Within DFT-HSE06, a vacancy of Mg next to a vacancy of O in MgO (Fm-3m) (in its lowest form at each charge) (remark: not checked against measurements) is found to have a lowest eigenvalue of the elastic dipole tensor in charge state 0 (positive for lattice expansion) of 0.6 eV, a median of the three elastic dipole tensor eigenvalues for the defect with charge 0 (positive when the crystal tends to expand) of 6.0 eV and a largest principal value of the elastic dipole tensor in charge state 0 (positive for lattice expansion) of 6.0 eV.
Within rev-vdW-DF2, W(CO) adsorbed on Si-terminated t-WSi$_2$(112) is found to have a shortest W-Si distance (adsorbate W, surface Si) of 2.46 angstrom, a shortest W_ads–W_surf distance of 3.22 angstrom, a r(W–C) within the adsorbate of 2.02 angstrom and a r(C–O) within the adsorbate of 1.16 angstrom.
Within DFT-r2SCAN, monoclinic (P21/c) HfO2 with Mg on 3.12% of the cation sites and compensating vacancies on 1.56% of the O sites (clamped to the polar phase's (001) plane at 0% biaxial strain, in its own lowest orientation, one quasi-random Hf31MgO63 cell) (remark: not checked against measurements) is found to have a ⟨ε^S⟩, static relative permittivity of 17.4, a static κ normal to the film at fixed strain, long axis out-of-plane, 2-fold axis in-plane of 14.9, a mean optical dielectric constant of 4.50, a smallest principal component of the clamped static dielectric tensor of 14.5, an ε$_2$^S (static, ε$_1$^S ≤ ε$_2$^S ≤ ε$_3$^S, principal values) of 18.7 and a largest principal static ε$_r$ at constant strain of 18.9.
Within CCSD(T)//ωB97X-D3(BJ), the ligand-exchange pathway from TaI$_5$ + Zn(C$_2$H$_5$)$_2$ to Ta(C$_2$H$_5$)I$_4$ + Zn(C$_2$H$_5$)I in the gas phase (remark: not checked against measurements) is found to have a ΔH$_{rxn}$ at 298 K of -60.5 kJ/mol.
The ligand transfer F* + Ga(NMe2)3 → NMe2* + GaF(NMe2)2, which hands NMe2 to a top Hf atom (originally bonded to 5 F and 1 O) on amorphous HfO2 with 6.7 F per nm² (1.19 nm² cell) was studied in HSE06-D3(BJ)//r²SCAN+rVV10 (remark: r2SCAN+rVV10 missed its lab check on barriers; a higher saddle may lie on the way; a lower path may exist; one patch of a glass that a learned potential made; the product has a lower form; the surface is metastable, as it has a lower form), where its highest overall barrier between any state and a later state, with the desorption step counted equals 2.74 eV.
Within rev-vdW-DF2, an adlayer of C6H6 on N/Ti-terminated TiN(100) (1.07 nm² cell) (remark: not checked against measurements) is found to have an E$_{ads}$ per adsorbate at 0.9 nm⁻² (average, negative = bound) of -0.64 eV, an E$_{ads}$ per adsorbate at 1.9 nm⁻² (average, negative = bound) of -0.63 eV and an E$_{ads}$ per adsorbate at 2.8 nm⁻² (average, negative = bound) of -0.63 eV.
a substitutional nitrogen impurity (N_O) in amorphous In-Ga-Zn-O of composition In:Ga:Zn = 1:1:2 (charge 0, with N bonded to Ga at 1.92 Å, Zn at 1.98 Å, Zn at 2.00 Å, Zn at 2.12 Å) was studied in DFT-r2SCAN (remark: a learned potential made the glass), where its Bader charge of that N equals -1.26 e.
the product complex of the gas-phase ligand exchange SiH3N(CH3)2 + Zn(C2H5)2 → SiH2(CH2CH3)(N(CH3)2) + ZnH(C2H5) (spin multiplicity 1) was studied in PBE0-D3(BJ)//ωB97X-D3(BJ) (remark: not checked against measurements), where its H − H(separated reactants) at 298 K equals -68.3 kJ/mol.
Within PBEsol on HSE06 geometries, aluminum-site indium (InAl) in corundum (Al$_2$O$_3$) (q = +1, S = 1/2, approximately C1 symmetry) is found to have a total spin population on the Al atoms of -0.01 electrons, a total spin population on the In atoms of 0.01 electrons and a total spin population on the O atoms of 1.00 electrons.
a periodic (111) heterostructure of alternating SrTiO$_3$ and SrZrO$_3$ perovskite layers (2 and 2 cation planes in turn, stress-free, space group Pc, pseudocubic axes a ≤ b ≤ c, single domain at 0 K and fixed strain) was studied in DFT-PBEsol (remark: the same calculation in r2SCAN+rVV10 missed its lab check; omits the quantum motion that keeps real SrTiO3 non-polar), where its avg. static dielectric constant κ equals 156, its static permittivity ε$_⊥$ perpendicular to the layers equals 91.8, its ε$_s$ along a equals 140, its ε$_b$(0) equals 164 and its static dielectric tensor component ε$_{cc}$ equals 164.
Within DFT-r2SCAN, molecular O$_2$ at an interstitial site in a-InGaZnO$_4$ (charge -1, as a superoxide ion, with O bonded to In at 2.39 Å, and O bonded to In at 2.26 Å, In at 2.44 Å) (remark: a learned potential made the glass) is found to have a d(O–O) of 1.329 angstrom, a largest harmonic vibrational wavenumber with only the defect atoms free to move of 1155 1/cm and a mean atoms-in-molecules (AIM) charge of that oxygen of -0.40 e.
Within PBEsol (partly with r²SCAN force constants) + T-matrix and Boltzmann transport, lanthanum at a substitutional site (LaC) in diamond (C) (q = +1, defect density 1×10²⁰ cm⁻³, without phonon-carrier scattering) (remark: the same calculation in r2SCAN missed its lab check on dopants that give free carriers; from a small supercell, whose images affect the defect strongly) is found to have a phonon thermal conductivity k$_{ph}$ at 300 K for a Casimir length of 20 nm of 58.5 W/m·K, a phonon thermal conductivity k$_{ph}$ at 300 K for a Casimir length of 100 nm of 141 W/m·K and a phonon thermal conductivity k$_{ph}$ at 300 K for a Casimir length of 1000 nm of 234 W/m·K.
The etch step (*Si)3SiF + HCl(g) → (*Si)2SiClF + *SiH (HCl breaking the Si-Si back bond) on mono-H-terminated Si(111), one H per top-layer Si (in-plane supercell area: 1.15 nm2) was studied in transition-state theory on r²SCAN+rVV10 (remark: this method missed its lab check on barriers), where its log10 of the rate per vacant site in s⁻¹ for barrier crossing from the gas phase, 1 Torr and 25 °C equals -22.7, its log10 of the rate per vacant site in s⁻¹ for barrier crossing from the gas phase, 1 Torr and 250 °C equals -11.7, its log10 of the rate per vacant site in s⁻¹ for barrier crossing from the gas phase, 1 Torr and 600 °C equals -5.7, its log10 of the unimolecular rate constant in s⁻¹ at 25 °C, adsorbed state to transition state equals -16.5 and its log10 of the unimolecular rate constant in s⁻¹ at 250 °C, adsorbed state to transition state equals -4.3.
Within r²SCAN+rVV10, adsorbed ZrCl$_4$ on β-Si$_3$N$_4$(0001) with surface densities of 6.0 nm⁻² NH$_2$ and 6.0 nm⁻² NH (0.67 intact molecules per nm²) is found to have a q$_{ads}$ (Bader, net) of -0.11 e and an E$_{vac}$(after adsorption) − E$_{vac}$(before adsorption) of 1.30 eV.
Within r²SCAN+rVV10, one Fe atom on free-standing monolayer 1T-TiS2 with two S vacancies, one in each face and as close as they can be (at the transition state for passing through) is found to have a deformation energy of the sheet of 0.39 eV.
Within optB88-vdW//r²SCAN+rVV10, the reaction [C2H5O]* + Hf(NMe2)4 → NMe2* + [C2H5O]Hf(NMe2)3 (Hf(NMe2)4 = tetrakis(dimethylamido)hafnium) at a full inhibitor layer of ethanol (bound by EtOH + OH* → C2H5O* + H2O; 4.5 per nm²) on hydroxylated m-ZrO$_2$(-111) surface (4.5 bridging OH/nm²) (1.33 nm² periodic slab model) (remark: not checked against measurements; other bonds change too) is found to have a ΔE$_{rxn}$ (separated reactants → adsorbed products) of -0.06 eV and an E(separated products) − E(separated reactants) of 0.50 eV.
atomic hydrogen adsorbed on rhodium (111) with oxygen preadsorbed at 9.9 atoms/nm² (periodic surface cell of 1.01 square nanometres) was studied in rev-vdW-DF2 (remark: the search may have missed a lower arrangement of the layer), where its shortest H-Rh distance (adsorbate H, surface Rh) equals 1.81 angstrom.
the decomposition of surface-bound HCOOH to surface-bound COOH and hydrogen adatom on Mo(321) was studied in optB88-vdW//rev-vdW-DF2 (remark: the same calculation in rev-vdW-DF2 missed its lab check), where its transition-state energy relative to the adsorbed reactant equals 0.37 eV and its TS energy vs. gas-phase reactant equals -1.39 eV.
the gas-phase dissociative ionization e⁻ + MoCp2(OMe)2 → MoCp(OMe)2⁺ + Cp + 2 e⁻ was studied in B2GP-PLYP-D3(BJ)//ωB97X-D3(BJ) (remark: not checked against measurements), where its E$_{th}$ (thermochemical, 0 K) equals 8.20 eV.
Within rev-vdW-DF2, SiH$_4$ on the bare TiC(100) surface (0.82 intact molecules per nm²) (remark: the same calculation in r2SCAN+rVV10 missed its lab check; at best metastable, as a reacted form is lower in r2SCAN+rVV10) is found to have an adsorption energy (negative if bound) of -0.66 eV.
Within r²SCAN-D4//ωB97X-D3(BJ), the gas-phase dissociative ionization e⁻ + AlBr3(thf) → AlBr2(thf) + Br⁺ + 2 e⁻ (thf: tetrahydrofuran) (remark: not checked against measurements) is found to have an E$_{th}$ (thermochemical, 0 K) of 16.32 eV.
Within HSE06 on r²SCAN geometries, copper interstitial migration in TaN (P-6m2) (remark: not checked against measurements; a lower path may be missing; a hybrid on so coarse a k-mesh is unreliable in a metal) is found to have an activation energy for migration in three dimensions of 4.10 eV.
the intermediate in the aqueous oxidation of the Si-H bond of SiH2(GeH3)-H (a cluster model of SiGe) by H2O2 (3 further explicit waters, etchant at 1 mol/L, multistep oxidation; at this point: adduct) was studied in ωB97M-V/SMD//B3LYP-D4, where its Wiberg index of the scissile Si–H bond to the leaving group equals 0.81, its net atomic charge of the silicon centre from intrinsic atomic orbitals equals 0.54 e, its IAO charge on the leaving H equals -0.26 e and its Wiberg bond order (WBO) of the new silicon–oxygen bond equals 0.28.
SiH$_3$ adsorbed on Si-terminated t-MoSi$_2$(112) was studied in rev-vdW-DF2, where its shortest Si_ads–Si_surf distance equals 2.35 angstrom and its r(Si–H) within the adsorbate equals 1.50 angstrom.